Calculated properties

According to OFR2, cubic AlTiAu2 (Fm-3m) has a B0 of 160 GPa.

According to r2SCAN+rVV10, monoclinic Pb3AsI3 (P2_1/m) has a B0 of 23 GPa.